First-principles data

rhombohedral BaNbSb2 (space group R-3m)
functional: PET-OMAD-S (machine-learned potential)
VRH shear modulus G: 22.62 GPa
VRH Young's modulus: 60.22 GPa
single-crystal elastic constant C11: 84.82 GPa
single-crystal elastic constant C12: 29.01 GPa
single-crystal elastic constant C13: 61.04 GPa
single-crystal elastic constant C33: 90.35 GPa

rhombohedral BaAl2ZrO6 (space group R-3)
functional: SevenNet-l3i5+D3(BJ) (machine-learned potential)
VRH shear modulus G: 48.60 GPa
VRH Young's modulus: 126.4 GPa
single-crystal elastic constant C11: 239.6 GPa
single-crystal elastic constant C12: 86.51 GPa
single-crystal elastic constant C13: 40.06 GPa
single-crystal elastic constant C33: 165.3 GPa